{"formula": "OSiO* → SiO* + O* on Al/Ir-terminated IrAl(110)", "xc": "harmonic transition-state theory on RPBE//rev-vdW-DF2", "lg(k_fwd/s⁻¹) at 200 °C": -3.5, "lg(k_fwd/s⁻¹) at 300 °C": -0.6, "lg(k_fwd/s⁻¹) at 400 °C": 1.5}
{"formula": "surface reaction MoO2Cl2(ads) + SiH3(ads) → MoO2Cl(ads) + SiH3Cl(ads) on Si-terminated Mo5Si3(110)", "xc": "harmonic transition-state theory on r²SCAN+rVV10//rev-vdW-DF2", "remark": "the same calculation in rev-vdW-DF2 missed its lab check on barriers", "log10 of the forward rate constant in s⁻¹ at 200 °C, per site at unit coverages": -2.0, "log10 of the forward rate constant in s⁻¹ at 300 °C, per site at unit coverages": 0.7, "log10 of the forward rate constant in s⁻¹ at 400 °C, per site at unit coverages": 2.5, "log10 of the reverse reaction rate per site in s⁻¹ at unit coverages and 300 °C": 0.5}
{"formula": "surface reaction RuO4_ads → RuO3_ads + O_ads on single-crystal Ru(0001)", "xc": "harmonic transition-state theory on RPBE//rev-vdW-DF2", "remark": "it probably has a faster way to split; the saddle is mainly another motion than the bond's breaking; further bonds break past the saddle", "lg(k_fwd/s⁻¹) at 200 °C": 9.3, "lg(k_fwd/s⁻¹) at 300 °C": 9.7, "lg(k_fwd/s⁻¹) at 400 °C": 10.0, "log10 of the reverse reaction rate per site in s⁻¹ at unit coverages and 300 °C": -0.9, "log10 γ at 300 °C, γ = reaction probability per gas-surface collision": 0.0}
{"formula": "CH3CH2CH3* → CH3CH2CH2* + H* on Ni/Si-terminated NiSi(111)", "xc": "harmonic transition-state theory on rev-vdW-DF2", "remark": "this method missed its lab check on barriers", "lg(k_fwd/s⁻¹) at 200 °C": 0.9, "lg(k_fwd/s⁻¹) at 300 °C": 2.8, "lg(k_fwd/s⁻¹) at 400 °C": 4.2, "log10 of the reverse reaction rate per site in s⁻¹ at unit coverages and 300 °C": -4.1, "log10 γ at 300 °C, γ = reaction probability per gas-surface collision": -9.5}
{"formula": "fragmentation of adsorbed SiF3CH3 into CH3 and SiF3 adspecies on Si-terminated NiSi2(111)", "xc": "harmonic transition-state theory on optB88-vdW//rev-vdW-DF2", "remark": "the same calculation in rev-vdW-DF2 missed its lab check on barriers", "lg(k_fwd/s⁻¹) at 200 °C": -7.3, "lg(k_fwd/s⁻¹) at 300 °C": -4.0, "lg(k_fwd/s⁻¹) at 400 °C": -1.7, "log10 of the reverse reaction rate per site in s⁻¹ at unit coverages and 300 °C": -7.8, "log10 γ at 300 °C, γ = reaction probability per gas-surface collision": -16.7}
{"formula": "the reaction Al(CH3CH(CH2)CH3)Cl* → Al(CH3CH(CH2)CH3)* + Cl* on Al/Sc-terminated Al3Sc(111)", "xc": "harmonic transition-state theory on optB88-vdW//rev-vdW-DF2", "remark": "the same calculation in rev-vdW-DF2 missed its lab check on barriers", "lg(k_fwd/s⁻¹) at 200 °C": 11.0, "lg(k_fwd/s⁻¹) at 300 °C": 11.3, "lg(k_fwd/s⁻¹) at 400 °C": 11.6, "log10 of the reverse reaction rate per site in s⁻¹ at unit coverages and 300 °C": 11.5}
{"formula": "Ir(c-CCHCHCHCH)* → Ir* + c-CCHCHCHCH* on Ir(111)", "xc": "harmonic transition-state theory on r²SCAN+rVV10//rev-vdW-DF2", "remark": "the same calculation in rev-vdW-DF2 missed its lab check on barriers", "lg(k_fwd/s⁻¹) at 200 °C": 1.6, "lg(k_fwd/s⁻¹) at 300 °C": 3.7, "lg(k_fwd/s⁻¹) at 400 °C": 5.1, "log10 of the reverse reaction rate per site in s⁻¹ at unit coverages and 300 °C": 8.8}
{"formula": "CH3F* → CH3* + F* on Al/Rh-terminated RhAl(110)", "xc": "harmonic transition-state theory on rev-vdW-DF2", "remark": "this method missed its lab check on barriers", "lg(k_fwd/s⁻¹) at 200 °C": 5.9, "lg(k_fwd/s⁻¹) at 300 °C": 7.2, "lg(k_fwd/s⁻¹) at 400 °C": 8.2, "log10 of the reverse reaction rate per site in s⁻¹ at unit coverages and 300 °C": -2.9, "log10 γ at 300 °C, γ = reaction probability per gas-surface collision": -5.4}
{"formula": "BH3* → BH2* + H* on Mo(110) already carrying 6.2 × 10¹⁴ Br adatoms/cm²", "case": "slab cell with a surface area of 1.12 nm²", "xc": "harmonic transition-state theory on r²SCAN+rVV10//rev-vdW-DF2", "remark": "the same calculation in rev-vdW-DF2 missed its lab check on clean surfaces' barriers", "lg(k_fwd/s⁻¹) at 200 °C": 13.0, "lg(k_fwd/s⁻¹) at 300 °C": 13.1, "lg(k_fwd/s⁻¹) at 400 °C": 13.1, "log10 of the reverse reaction rate per site in s⁻¹ at unit coverages and 300 °C": 9.1}
{"formula": "decomposition CH3N(CH3)CHCHN(CH3)CH3* → CH3N(CH2)CHCHN(CH3)CH3* + H* over Ni-terminated δ-Ni2Si(100), indexed with b < a < c", "xc": "harmonic transition-state theory on rev-vdW-DF2", "remark": "this method missed its lab check on barriers", "lg(k_fwd/s⁻¹) at 200 °C": 7.0, "lg(k_fwd/s⁻¹) at 300 °C": 8.1, "lg(k_fwd/s⁻¹) at 400 °C": 9.0, "log10 of the reverse reaction rate per site in s⁻¹ at unit coverages and 300 °C": 7.6, "log10 γ at 300 °C, γ = reaction probability per gas-surface collision": 0.0}
{"formula": "surface reaction WOCl4_ads → WCl4_ads + O_ads on single-crystal W(110)", "xc": "harmonic transition-state theory on r²SCAN+rVV10//rev-vdW-DF2", "remark": "the same calculation in rev-vdW-DF2 missed its lab check on barriers; it probably has a faster way to split", "lg(k_fwd/s⁻¹) at 200 °C": 10.4, "lg(k_fwd/s⁻¹) at 300 °C": 10.8, "lg(k_fwd/s⁻¹) at 400 °C": 11.1, "log10 of the reverse reaction rate per site in s⁻¹ at unit coverages and 300 °C": 0.6, "log10 γ at 300 °C, γ = reaction probability per gas-surface collision": 0.0}
{"formula": "the reaction Ni(CO)4* → Ni(CO)3* + CO* on Al/Ni-terminated NiAl(110) precovered with 4.3 C2H5 per nm²", "case": "0.94 nm² cell", "xc": "harmonic transition-state theory on RPBE//rev-vdW-DF2", "remark": "the layer rearranges into a higher form than its reference, and a lower one may exist; may be too fast, as any rise to the separated fragments isn't counted; the reactant is unbound in this method, so this means little", "lg(k_fwd/s⁻¹) at 200 °C": -13.9, "lg(k_fwd/s⁻¹) at 300 °C": -9.7, "lg(k_fwd/s⁻¹) at 400 °C": -6.7}
{"formula": "the reaction CCCCC* → CCC* + C2* on Al-terminated Al3Ti(110)", "xc": "harmonic transition-state theory on rev-vdW-DF2", "remark": "this method missed its lab check on barriers", "lg(k_fwd/s⁻¹) at 200 °C": 2.3, "lg(k_fwd/s⁻¹) at 300 °C": 4.3, "lg(k_fwd/s⁻¹) at 400 °C": 5.7, "log10 of the reverse reaction rate per site in s⁻¹ at unit coverages and 300 °C": -1.6}
{"formula": "reaction Ta((CH3)3CN)(N(CH3)2)3* → Ta(N(CH3)2)3* + (CH3)3CN* on Si-terminated TaSi2(10-12)", "xc": "harmonic transition-state theory on rev-vdW-DF2", "remark": "this method missed its lab check on barriers", "lg(k_fwd/s⁻¹) at 200 °C": 0.6, "lg(k_fwd/s⁻¹) at 300 °C": 2.6, "lg(k_fwd/s⁻¹) at 400 °C": 4.0, "log10 of the reverse reaction rate per site in s⁻¹ at unit coverages and 300 °C": -10.6, "log10 γ at 300 °C, γ = reaction probability per gas-surface collision": -0.6}
{"formula": "*CH3NH2 → *CH2NH2 + *H on Mo3Si(110) (Si-terminated)", "xc": "harmonic transition-state theory on rev-vdW-DF2", "remark": "this method missed its lab check on barriers", "lg(k_fwd/s⁻¹) at 200 °C": -1.4, "lg(k_fwd/s⁻¹) at 300 °C": 1.0, "lg(k_fwd/s⁻¹) at 400 °C": 2.7, "log10 of the reverse reaction rate per site in s⁻¹ at unit coverages and 300 °C": 4.1, "log10 γ at 300 °C, γ = reaction probability per gas-surface collision": -5.5}
{"formula": "the reaction WF* → W* + F* on Si-terminated tetragonal WSi2(112)", "xc": "harmonic transition-state theory on RPBE//rev-vdW-DF2", "lg(k_fwd/s⁻¹) at 200 °C": 0.1, "lg(k_fwd/s⁻¹) at 300 °C": 2.3, "lg(k_fwd/s⁻¹) at 400 °C": 3.8, "log10 of the reverse reaction rate per site in s⁻¹ at unit coverages and 300 °C": 7.5}